Calculated properties

We ran rev-vdW-DF2 on an isolated sheet of monoclinic W4NbS10 (Cm) (1L nanosheet) and found that its electronic density of states near the Fermi level (within about 0.2 eV) is 0.260 states/eV per atom.

When the (110) surface of Pd8AgTe2 (C2/m) (7.8 Å film) is calculated with r2SCAN-L, the electronic density of states near the Fermi level (within about 0.2 eV) is 0.609 states/eV per atom.

We ran MVS on rhombohedral AuBa3(11-20) (R-3m) (6.9 Å thick layer) and found that its electronic density of states near the Fermi level (within about 0.2 eV) is 1.371 states/eV per atom.

We ran HSE06 hybrid DFT on tetragonal Rh5Y4Ca(110) (P4/mmm) (9.6 Å thick layer) and found that its electronic density of states near the Fermi level (within about 0.2 eV) is 0.422 states/eV per atom.